1. cubic Ni₃Si [No. 221], F interstitial defect (Fᵢ), F at its preferred site, with 1 Si and 3 Ni in its coordination shell: r2SCAN shortest fluorine-silicon distance 1.70 angstrom, shortest fluorine-nickel distance 1.93 angstrom, distance from F to the nearest ideal Si lattice site 1.33 angstrom
2. orthorhombic NiSi [No. 62], migration of the F interstitial, on the way F takes a site of Si and pushes that atom out, at the highest saddle for diffusion in three dimensions, F next to 2 Si and 2 Ni: r2SCAN shortest fluorine-silicon distance 1.76 angstrom, shortest fluorine-nickel distance 2.13 angstrom, distance from F to the nearest ideal Si lattice site 1.59 angstrom, site-to-site distance d for the F jump 2.19 angstrom
3. orthorhombic SiTi [No. 62], migration of the F interstitial, at the highest-energy saddle point for 3D diffusion, F coordinated by 1 Si and 2 Ti: r2SCAN shortest fluorine-silicon distance 1.73 angstrom, shortest fluorine-titanium distance 2.02 angstrom, distance from F to the nearest ideal Si lattice site 1.37 angstrom, site-to-site distance d for the F jump 1.67 angstrom